Within HSE06, the manganese–sulfur complex (Mn_{Ga}–S_{N}) in wurtzite GaN (charge 0, spin 5/2, about Cs symmetry, nucleus: Mn with 3 N at 2.02 to 2.03 Å and 1 S at 2.33 Å, part of the defect and with the most spin) (remark: not checked against measurements) is found to have a manganese-55 quadrupolar coupling constant of 71.0 MHz and an electric field gradient asymmetry parameter of 0.03.

Manganese at the titanium position (Mn_{Ti}) in rutile TiO2 (charge -1, spin 2, about D2h symmetry, nucleus: Mn with 6 O at 1.94 to 2.09 Å, part of the defect and with the most spin) was studied in DD-PBE0 on HSE06 geometries (remark: not checked against measurements), where its manganese-55 quadrupolar coupling constant equals -47.7 MHz.

Manganese at the gallium position (Mn_{Ga}) in ZnGaInO4 (P2/m) (Ga and Zn ordered in rows, charge -1, spin 5/2, about Cs symmetry, nucleus: Mn with 5 O at 2.06 to 2.27 Å, part of the defect and with the most spin) was studied in r2SCAN on HSE06 geometries (remark: not checked against measurements; rough, as it's sensitive to the k-mesh; the sign means little, as η is near 1), where its manganese-55 quadrupolar coupling constant equals -12.3 MHz.

Manganese at the aluminum position (Mn_{Al}) in sapphire (Al2O3) (charge 0, spin 2, about C1 symmetry, nucleus: Mn with 6 O at 1.88 to 2.08 Å, part of the defect and with the most spin) was studied in HSE06 (remark: not checked against measurements), where its manganese-55 quadrupolar coupling constant equals 79.6 MHz and its electric field gradient asymmetry parameter equals 0.15.

Within r2SCAN on HSE06 geometries, manganese at the germanium position (Mn_{Ge}) in rutile GeO2 (P42/mnm) (charge 0, spin 3/2, about D2h symmetry, nucleus: Mn with 6 O at 1.88 to 1.91 Å, part of the defect and with the most spin) (remark: not checked against measurements) is found to have a manganese-55 quadrupolar coupling constant of -13.6 MHz.